Calculations on ScPtPd2 in P4/mmm (at 10 GPa) with HSE12 yield a softest optical mode frequency at q = 0 (negative if unstable) of 138.8 cm⁻¹.

Calculations on AlCuSe3Zn in Cm with TASK (remark: doubtful) yield a directionally averaged hole effective mass (harmonic mean) of 0.985 m₀.

Calculations on AuZn3Zr4 in P4/mmm with BLYP (remark: doubtful: it includes the strain energy of another functional's geometry) yield a formation energy from the elements of -0.32 eV per atom.

Calculations on Cu2LaPt3 in P6/mmm with DFT-PBEsol (remark: doubtful) yield a phonon-limited basal-plane resistivity at room temperature of 30.99 uOhm cm, a λep of 0.387 and an electron MFP at room temperature of 6.827 nm.

With r²SCAN+rVV10, we obtain for NbO5V in Pmn21 (remark: doubtful: it includes the strain energy of another functional's geometry) a formation energy from the elements of -2.72 eV per atom.

Calculations on Be4Se5Zn in I-4m2 with DFT-PBEsol yield a calculated minimum direct energy gap of 2.429 eV.

With DFT-HSE06, we obtain for beta-Cu3Ti (ε_[010] = -3%, uniaxial) a cell volume per atom of 12.8 A^3/atom.

Calculations on Fr2NaGaCl6 in Fm-3m with PET-MAD-S 1.6 (machine-learned potential) yield a formation energy from the elements of -1.93 eV per atom.

With SOGGA, we obtain for Ba3Se2Te in P-3m1 a bulk modulus B0 of 38 GPa.

With DFT-r2SCAN, we obtain for Ca2LaO6Ta in R-3 (biaxially strained by -0.8% in the (0001) plane) a softest optical mode frequency at q = 0 (negative if unstable) of 117.8 cm⁻¹, a ⟨ε∞⟩ of 4.061, a direction-averaged n(0) of 2.015 and a refractive index difference ne − no of -0.002.

Calculations on Nb3Zn2 in I4/mmm with DFT-HSE06 yield a density of states within about 0.2 eV of the Fermi energy of 0.530 states/eV per atom.

Calculations on Be2SeS in Cmmm with WC yield a bulk modulus B0 of 80 GPa.